Calculated properties

iridium molybdenum oxide (IrMoO₅) (space group Amm2), -2.4% biaxial strain in the (001) plane by r²SCAN -> density of states within about 0.2 eV of the Fermi level 0.230 states/eV per atom, mean in-plane stress, positive in tension -15.53 GPa
ordered Hf₀.₂₅Ti₀.₇₅Si (space group Pmmm) by PBE -> density of states within about 0.2 eV of the Fermi level 0.577 states/eV per atom
Si₅C₃Ge₂ (space group Imm2), +1% uniaxial strain along [001] by GFN1-xTB (tight binding) (remark: doubtful: it relaxed to a cell whose proportions differ from the given one's by over 8%) -> density of states within about 0.2 eV of the Fermi level 0.060 states/eV per atom, energy relative to the unstrained cell 0.641 meV/atom, uniaxial stress, positive in tension 1.343 GPa
Ge₃C (space group P3m1), -0.8% biaxial strain in the (0001) plane by LDA -> density of states within about 0.2 eV of the Fermi level 0.211 states/eV per atom